| Compound | Symmetry | Theory | Proportion of lattice thermal conductivity due to interband phonon tunnelling at room temperature (Boltzmann transport, HSE06) [%] | Lattice thermal conductivity anisotropy ratio κ<sub>max</sub>/κ<sub>min</sub> at room temperature (BTE, HSE06) | HSE06 Boltzmann-transport lattice thermal conductivity κ<sub>l</sub> along the poorest-conducting direction at room temperature [W/m-K] | avg. phonon linewidth/frequency (300 K, BTE, HSE06) [%] | Orientation-averaged phonon thermal conductivity at room temperature calculated with the HSE06 hybrid functional [W/m-K] |
|---|---|---|---|---|---|---|---|
| KTbTe<sub>4</sub> | P4/nbm | Boltzmann equation in the hybrid HSE06 | 9.07 | 4.19 | 0.39 | 2.53 | 1.23 |